Calculated properties

crystal  symmetry  functional  result
SrMg₄O₅  C2/m, monoclinic  r2SCAN  Mg–neighbour distance averaged over the 5 closest atoms 2.110 Å
CaMg₃C₆  Pm, monoclinic  HSE06  Mg–neighbour distance averaged over the 5 closest atoms 2.333 Å; Ca–neighbour distance averaged over the 5 closest atoms 2.473 Å
Ca₃MgC₆  Pm, monoclinic  HSE06  Mg–neighbour distance averaged over the 5 closest atoms 2.418 Å; Ca–neighbour distance averaged over the 5 closest atoms 2.551 Å
MgGe₂O₅  C2/c, monoclinic  HSE06  Mg–neighbour distance averaged over the 5 closest atoms 2.042 Å
MgZnGe4O10  C2  HSE06  Mg–neighbour distance averaged over the 5 closest atoms 2.045 Å; Zn–neighbour distance averaged over the 5 closest atoms 2.059 Å